Simulation summary

ZrNiAgAl (P-3m1); DFT (PBEsol); c33: 231.9 GPa; c44: 56.02 GPa; νH: 0.309; longitudinal sound velocity vl (polycrystalline): 5.504 km/s; aggregate shear-wave velocity VS: 2.893 km/s; Debye characteristic temperature from elastic data: 380.7 K